DFT results

According to r²SCAN, an O atom (bonded to 3 In and 1 Zn; to 3 In without the defect; 3.56 Å from the defect) at an O vacancy (charge +2; the missing O was bonded to 4 In; nearest metals In at 1.7 Å, In at 2.5 Å, In at 2.7 Å, In at 2.7 Å and Zn at 3.5 Å) in amorphous In-Zn oxide (In:Zn = 1:1) (remark: not checked against measurements; a learned potential made the glass; the structure isn't a minimum in HSE06; without the cell's charged background, about 0.2 eV higher per unit of positive charge; with the core hole its sign may differ) has an initial-state O 1s binding-energy shift (relative to its element's mean in the defect-free film) of 0.25 eV and an initial-state O 1s binding-energy shift (relative to the same atom without the defect) of 0.32 eV.
At the r²SCAN level, an O atom (bonded to 3 Ga; 2.90 Å from the defect) at an O vacancy holding two H (charge +2; as one H on metal and a hydroxyl; the missing O was bonded to 3 Ga; nearest metals Ga at 2.0 Å, Ga at 2.1 Å, Ga at 2.3 Å, Ga at 2.8 Å and Ga at 3.1 Å) in amorphous indium-gallium oxide (1:2 In:Ga) (remark: not checked against measurements; a learned potential made the glass; without the cell's charged background, about 0.2 eV higher per unit of positive charge; with the core hole its sign may differ) shows an initial-state O 1s binding-energy shift (relative to its element's mean in the defect-free film) of -0.19 eV and an initial-state O 1s binding-energy shift (relative to the same atom without the defect) of -0.07 eV.